Calculated properties

| formula | symmetry | system | theory | remark | result |
|---|---|---|---|---|---|
| Cd2Ni3Pt3 | Pmmm | - | mBEEF | doubtful: it includes the strain energy of another functional's geometry | enthalpy of formation -0.1 eV/atom |
| Ba3As2Sb | P-62m | -3.6% biaxial strain in the (10-10) plane | GGA-PBEsol | - | strain energy E_s 15.23 meV/atom; mean biaxial stress (tension positive) -1.784 GPa |
| C3NbSi2 | P3m1 | under 9 GPa | r²SCAN | - | mean density of states in a window of roughly ±0.4 eV centred on E_F 0.202 states/eV per atom |
| AlLu4Mg3 | P4/mmm | +2.4% (001) biaxial strain | r2SCAN+D3(BJ)+SOC | - | V/N 24 Å3/atom |
| CoPdSi | P63/mmc | - | DFT-LDA | - | mean density of states in a window of roughly ±0.2 eV centred on E_F 0.570 states/eV per atom |
| ordered RbSr0.5Ca0.5As0.5P0.5 | Pm | - | TM | - | directionally averaged hole effective mass (harmonic mean) 1.077 m_e |
| Co2PtFe8 | C2/m | - | EAM (force field) | - | G_VRH 82.16 GPa; E_VRH 217.1 GPa; ν (Hill average) 0.321; longitudinal sound speed in the polycrystalline material 5.588 km s⁻¹; polycrystalline transverse sound velocity 2.869 km s⁻¹; elastic Debye temperature θ_D 424.0 K |
| LaN2Zr | R-3m | +2.25% (0001) biaxial strain | SG4 | - | V/N 15 Å3/atom |